Computed values

InGaZnO4 (amorphous, low density, 5.24 g/cm³), In atom (bonded to 5 O; 3.52 Å from the defect) at an O vacancy (charge +2; the missing O was bonded to 1 Ga and 3 Zn; nearest metals Zn at 1.8 Å, Ga at 2.0 Å, Zn at 2.8 Å, Zn at 2.8 Å and In at 3.5 Å) | r²SCAN (remark: not checked against measurements; a learned potential made the glass; includes a lasting rearrangement of the glass; without the cell's charged background, about 0.2 eV higher per unit of positive charge; with the core hole its sign may differ) | ΔEB(In 1s, initial state) with respect to the pristine-film In average: -0.23 eV | In 1s binding energy shift in the initial-state approximation, relative to the same atom without the defect: -0.19 eV
dried a-SiO2 with strained, exposed Si atoms and 1.4 free OH groups per nm², I atom (in HfI4; bonded to Hf; one of 3 alike) of reacted HfI4 (inserted into a surface Si-O bond), at a coverage of 0.69/nm² | HSE06 ΔSCF on r²SCAN+rVV10 geometries (remark: not checked against measurements; one small patch, and a learned potential made the glass; the surface is metastable, as it has a lower form; other products may be lower) | I 3d5/2 XPS chemical shift referenced to the I atom bonded to Hf in the free HfI4 molecule: -0.99 eV